Computed values

compound	space group	case	theory	remark	result
4H-SiC	P63mc	vanadium (V, which isn't a vacancy) on Si's site next to a vacancy of Si, on the hexagonal site of Si and the quasi-cubic site of Si, net spin 2 μB at charge -1 and 1 μB at charge -2	HISS	the spin is unsure; a lower electronic state was found; such values missed their lab check	PL FWHM (0 K, electron capture, initial charge -1) 0.40 eV; FWHM at 0 K of the luminescence from hole capture by a centre of charge -2 0.36 eV
monoclinic HfO2	#14	Ca_Hf–V_O complex, on the O site with 3 Hf neighbours at a mean 2.08 Å, net spin 1 μB at charge -1 and 0 μB at charge -2, in a metastable form at charge -2	DFT-HSE06	the host also self-traps holes; such values missed their lab check	FWHM at 0 K of the luminescence from hole capture by a centre of charge -2 0.49 eV